Computed values

According to hybrid DFT (HSE06), the (10-10) facet of Al3FeTi2 (#194) (8.7-Å-thick slab) (remark: doubtful) has a workfunction of 4.1 eV.
According to DFT (r2SCAN), the (001) surface of TaAl (I41/amd) (10.7 Å film) has a workfunction of 4.1 eV.
According to SevenNet-l3i5 (machine-learned potential), the (0 0 1) facet of Ni4Pd (#12) (5.3-Å-thick slab) has a surface energy per unit area of 2.5 J m-2.
At the PBEsol+D3 level, a sulfur dopant on a phosphorus site in AuBa2P (#160) (1/7 substitution) (remark: doubtful) shows a total spin magnetic moment of the cell of 0.212 μB and a largest on-site spin moment of 0.012 μB.
At the PET-OMAD-S (machine-learned potential) level, AlBa2Ir (#160) shows a volume per atom of 37 Å3/atom.
According to hybrid DFT (HSE06), a neutral yttrium antisite on the indium site in InPd4Sc2Y (#166) (32-atom supercell, referenced to the pure elements) (remark: doubtful: it includes the strain energy of another functional's geometry) has an E_f of 0.3 eV.
According to DFT (r2SCAN), Cu2BiInSe4 (I-42m) has a unit-cell edge length a of 5.995 angstrom and a lattice constant c of 11.67 angstrom.
According to vdW-DF3-opt1, As2AuLaZn (#156) has a mean density of states in a window of roughly ±0.2 eV centred on EF of 0.070 states/eV per atom.
At the hybrid DFT (HSE06) level, a neutral magnesium antisite on the rhodium site in BMgPdRh2 (#123) (30-atom supercell, referenced to the pure elements) (remark: doubtful: it includes the strain energy of another functional's geometry) shows an E_f of -0.9 eV.
At the r2SCAN+D4 level, the (0001) surface of Cs2ThI6 (P-3m1) (20.5 Å film) shows a surface energy per unit area of 0.1 J m-2.
According to hybrid DFT (HSE06), a neutral tellurium vacancy (site 2 of 2) in ordered CoTeCl0.5Br0.5 (#25) (24-site supercell) (remark: doubtful) has a mean density of states in a window of roughly ±0.4 eV centred on EF of 0.193 states/eV per atom.
According to optB88-vdW, a neutral native magnesium interstitial in InMg5Rh4 (#123) (40-site supercell) has a mean density of states in a window of roughly ±0.4 eV centred on EF of 0.501 states/eV per atom.
At the DFT (PBEsol) level, AgPt4 (#166) shows a mean density of states in a window of roughly ±0.2 eV centred on EF of 1.369 states/eV per atom.
According to HISS, a neutral oxygen vacancy in O6PtSrW (#149) (27-site supercell) has a calculated width of the largest electronic gap close to EF of 4.141 eV and a calculated energy gap between occupied and unoccupied states of 4.141 eV.
At the DFT (PBEsol) level, O6PbRuTe (#149) shows a largest on-site spin moment of 1.182 μB.
According to HSEsol, CaLa13Zr2 (#38) (middle impurity pair) has a mean density of states in a window of roughly ±0.4 eV centred on EF of 1.226 states/eV per atom.
According to DFT-LDA, a (100) film of Al2Ir2La (~8 Å thick, indexed on the ordered crystal's axes, outermost Al replaced by In) has a workfunction of 4.2 eV.
According to hybrid DFT (HSE06), a gold dopant on a tin site in O4Sn2Ti (#135) (1/8 substitution) (remark: doubtful: it includes the strain energy of another functional's geometry) has a ΔE_sub of 2.5 eV.
According to PET-MAD-S 1.6 (machine-learned potential), Pb2SeTe (I41/amd) has a formation enthalpy of -0.6 eV atom⁻¹.
According to DFT (PBEsol), Ga substituting for Cd in Ag2CdSiSe3Te (Cm) (1 in 4) (remark: doubtful) has a ΔE_sub of 0.6 eV.
According to r2SCAN+rVV10, IrMo3 (#223) has a mean density of states in a window of roughly ±0.4 eV centred on EF of 1.039 states/eV per atom.
According to hybrid DFT (HSE06), a tungsten dopant on a tantalum site in Ba2CoO6Ta (#225) (1/4 substitution) has a total spin magnetic moment of the cell of 11 μB and a largest on-site spin moment of 3.182 μB.
At the SevenNet-0+D3(BJ) (machine-learned potential) level, the (1 0 1) facet of Al2Ca3O6 (#139) (3.6-Å-thick slab) shows a surface energy per unit area of 1.3 J m-2.
At the AM05 level, a gallium dopant on a lead site (site 2 of 2) in IrLiO6Pb2 (#146) (1/8 substitution) (remark: doubtful: it includes the strain energy of another functional's geometry) shows a ΔE_sub of -0.6 eV.
According to DFT-LDA, an arsenic dopant on a selenium site (site 5 of 8) in ordered Ga0.75Al0.25Se (#156) (1/24 substitution) (remark: doubtful: it includes the strain energy of another functional's geometry) has a ΔE_sub of 1.4 eV.
At the EAM (force field) level, the (1 0 0) facet of CoNi2Ta (#119) (3.6-Å-thick slab) shows a surface energy per unit area of 2.2 J m-2.
According to MS-PBEl, an antimony dopant on a tantalum site in MoNb2S8Ta (#187) (1/4 substitution) (remark: doubtful: it includes the strain energy of another functional's geometry) has a ΔE_sub of 4.6 eV.
At the OFR2 level, a tantalum dopant on a lutetium site in Lu2O7Si2 (#12) (1/6 substitution) (remark: doubtful: it includes the strain energy of another functional's geometry) shows a ΔE_sub of 5.6 eV.
At the DFT (r2SCAN) level, a neutral native indium interstitial in In8RhSc2 (#123) (33-site supercell) shows a mean density of states in a window of roughly ±0.4 eV centred on EF of 0.401 states/eV per atom.
At the MACE-MPA-0 (machine-learned potential) level, AsBa2CuO (#11) shows a volume per atom of 25 Å3/atom.
According to HSE12, a (110) film of In3Zr5 (t_film ≈ 8 Å, surface ∥ parent {101}_tet, Al replacing the outermost In) has a calculated band gap Eg of 0.0 eV.
According to r2SCAN+SOC, a gallium dopant on an aluminum site in AlLaO3 (#74) (1/12 substitution) has a ΔE_sub of 3.4 eV.